Calculated properties

- Heusler YPd2Sn: DFT (r2SCAN) mean Bader charge (Y) 1.72 e, mean Bader charge (Pd) -0.87 e, mean Bader charge (Sn) 0.02 e
- monoclinic C6H6CuN2O4 (C2/c): r2SCAN+rVV10 electrons per atom (filled shells, N 2p) 3.2, band centre from the valence band top (filled shells, N 2p) -5.47 eV, electrons per atom (filled shells, H 1s) 0.7, band centre from the valence band top (filled shells, H 1s) -6.58 eV
- monoclinic Sr6As2NS (P2_1/c): r2SCAN+rVV10 quadrupole coupling size (N) 0.692 MHz, highest NQR line (N) 0.654 MHz, field gradient Vzz (S) -2.37 ×10²¹ V/m², field gradient's asymmetry (S) 0.85, quadrupole coupling size (S) 3.97 MHz, highest NQR line (S) 2.21 MHz
- cubic aluminum plutonium oxide (AlPuO3) (Pm-3m): DFT (r2SCAN) calculated least direct gap 0.66 eV, calculated band gap with spin-orbit coupling 0.17 eV
- orthorhombic BaAuIn2 intermetallic (Cmcm): DFT (r2SCAN) quadrupole coupling size (In) 124 MHz, highest NQR line (In) 20.1 MHz
- tetragonal YTaFe2 intermetallic (P4/mmm): DFT (r2SCAN) energy of formation 0.15 eV/atom
- orthorhombic La2IrAgZn4 intermetallic (Amm2): DFT (r2SCAN) absorption of a small sphere in water (400 to 700 nm) 17 μm²/μm³, absorption of a small sphere in water (700 to 1350 nm) 5.2 μm²/μm³
- Li2HgGeF8 (C2/m): DFT (r2SCAN) distance to the next valence band 1.13 eV
- hexagonal Yb2Pb intermetallic (P6_3/mmc): DFT (r2SCAN) nearest neighbours (Yb–Pb) 3.11 Å, nearest neighbours (Yb–Yb) 3.47 Å
- monoclinic potassium lithium copper fluoride (KLi3Cu4F12) (C2/m): DFT (r2SCAN) mean electron mass 9.10 m_e
- tetragonal lanthanum platinum oxide (LaPt2O4) (I4_1/a): DFT (r2SCAN) quadrupole coupling size (O) 6.38 MHz, highest NQR line (O) 1.76 MHz
- hexagonal Mg2Ni3Sn3 intermetallic (P6_3/mcm): DFT (r2SCAN) reflectance (450 nm) 55 %, reflectance (550 nm) 62 %, reflectance (633 nm) 64 %, reflectance (650 nm) 63 %